ZrPt<sub>3</sub>Se<sub>5</sub>Te<sub>3</sub> in P3m1, #156 by rev-vdW-DF2 => atomic volume 23.7 Å³/atom
Si3CO8 in C2 by GGA-PBEsol => atomic volume 11.8 Å³/atom